DFT results

Crystal  Symmetry  Case  experiment  Method  Remark  Result
RbRuF₆  R3̄, No. 148  -  -  r2SCAN meta-GGA  -  formation enthalpy -2.40 eV/atom
As₂S₃  Cm, No. 8  -  -  vdW-DF-cx  -  net magnetic moment μ 0.00 μ_B/atom
Cs2PbZnF6  Fm-3m  -  -  HSE06 hybrid DFT  -  volume per atom 18.6 Å^3/atom
KCo₂S₂  I4/mmm, No. 139  -  -  r2SCAN meta-GGA  -  volume per atom 18.5 Å^3/atom
PbCuF₆  P1̄, No. 2  -  -  r2SCAN meta-GGA  -  net magnetic moment μ 0.12 μ_B/atom
CaN  C2/m, No. 12  -  -  r2SCAN meta-GGA  -  volume per atom 17.6 Å^3/atom
Eu₂SF₂  P3̄m1, No. 164  -  -  r2SCAN meta-GGA  -  volume per atom 20.0 Å^3/atom
LaThI₆  I4/m, No. 87  -  -  r2SCAN+rVV10  -  volume per atom 42.9 Å^3/atom
BaReO3Cl3  R3  -  -  r2SCAN+rVV10  -  net magnetic moment μ 0.00 μ_B/atom
Ca₃La₄Rh₃  I4̄3d, No. 220  -  -  r2SCAN meta-GGA  -  formation enthalpy -0.49 eV/atom
Gd₂Rh₆B  R3m, No. 160  -  -  r2SCAN meta-GGA  -  shear modulus of elasticity 58 GPa; Young's modulus of elasticity 158 GPa
TiBeSi  P6̄m2, No. 187  -  -  r2SCAN meta-GGA  -  net magnetic moment μ 0.00 μ_B/atom
Mo₂Tc₃Ga₃Ge₇  I4mm, No. 107  -  -  r2SCAN meta-GGA  -  volume per atom 14.6 Å^3/atom
EuCr2Si2  I4/mmm  -  -  r2SCAN meta-GGA  -  formation enthalpy -0.39 eV/atom
CoSeCl  P3̄m1, No. 164  -  -  r2SCAN+rVV10  -  formation enthalpy -0.65 eV/atom
TlPaF₆  R3̄m, No. 166  -  -  r2SCAN meta-GGA  -  volume per atom 18.7 Å^3/atom
Cs3CoO4  C2/m  -  -  r2SCAN+U  -  formation enthalpy -1.32 eV/atom
Y4Zr3O12  P-1  -  -  DFT (PBEsol)  -  net magnetic moment μ 0.00 μ_B/atom
EuGa₂O₄  C222₁, No. 20  -  -  r2SCAN+rVV10  the magnetic order is undecided  net magnetic moment μ 0.99 μ_B/atom
Ba4MgO5  P4/nmm  -  -  r2SCAN meta-GGA  -  net magnetic moment μ 0.00 μ_B/atom
KC₈Br  Cmmm, No. 65  species: Br  -  r2SCAN+rVV10  -  reaction energy for loss of bromine as a solid 3.55 eV per Br atom; mass fraction released as Br in the first step 37.1 %
rock-salt CsH  Fm3̄m, No. 225  -  band gap = 4.4 eV (at zero pressure)  an optimally tuned hybrid with spin-orbit coupling  -  theoretical band gap Eg 4.70 eV
LaNb2O6  Cmmm  -  -  r2SCAN meta-GGA  -  density 5.60 g/cm3; formation energy with respect to competing phases 27 meV per atom; cohesive energy (E_coh) 6.95 eV/atom; DOS at EF 0.24 per eV per atom
LaInTe₂  R3̄m, No. 166  -  -  HSE06 hybrid DFT  -  theoretical band gap Eg 0.81 eV
RbNiF3  P63/mmc  transition: Néel  RbNiF3 (6H, P63/mmc): Curie-Weiss temperature = -130 K  r2SCAN+U fit to orders  -  mean-field Néel temperature T_N from energy mapping 136 K; Curie-Weiss temperature from energy mapping -116 K; magnon band width W_mag (fit to spin configurations) 38 meV; magnon speed from a fit to the energies of magnetic configurations 11.6 km/s
MnFe₂TcO₆  P1̄, No. 2  -  -  r2SCAN+U  -  density 5.60 g/cm3; formation energy with respect to competing phases 36 meV per atom
Sr₂FeOsO₆  I4/m, No. 87  -  -  r2SCAN+U  -  formation enthalpy -2.31 eV/atom
Li2PaSe3  Immm  -  -  r2SCAN+rVV10  -  formation enthalpy -1.54 eV/atom
Zn₂FeOCl₅  Amm2, No. 38  -  -  r2SCAN+U+rVV10  -  volume per atom 21.9 Å^3/atom
K₃As₇  R3̄, No. 148  -  -  r2SCAN+rVV10  -  formation enthalpy -0.41 eV/atom
KAg₃SrC₆N₆  Pmmm, No. 47  -  -  a learned potential, harmonic, on a structure that the potential relaxed and DFT didn't  -  lowest zone-center optical phonon frequency (MLIP, imaginary shown as negative) -24 1/cm; highest Γ-point phonon frequency without LO-TO splitting (machine-learning potential) 2220 1/cm; minimum phonon frequency over cell-doubling q-points with a machine-learned interatomic potential (negative values denote imaginary frequencies) -67 1/cm; most negative phonon frequency (MLIP, 0 if no imaginary modes) -67 1/cm; maximum phonon frequency (machine-learning potential) 2220 1/cm
VFeSb  Cmcm, No. 63  -  -  r2SCAN meta-GGA  -  density 8.23 g/cm3; formation energy with respect to competing phases 313 meV per atom; cohesive energy (E_coh) 3.83 eV/atom; DOS at EF 0.75 per eV per atom